Computed values

- hydroxylated monoclinic HfO₂(1̄11) slab carrying 2.3 terminal OH groups, 2.3 bridging OH groups and 2.3 H₂O molecules per square nanometer of surface, O atom (bonded to Ru; accepting an H bond from O) of intact adsorbed RuO4, adsorbate coverage of 0.76 per nm²: r2SCAN on r2SCAN+rVV10 geometries (remark: a bond of the surface opens; less sure, as electrons probably drifted into a level that the hole pulls down) QTAIM charge of O in the presence of the core hole, including the hole's charge -0.54 e, Bader electron gain ΔN of the adsorbate in response to core ionization (overestimates the transferred charge) 0.54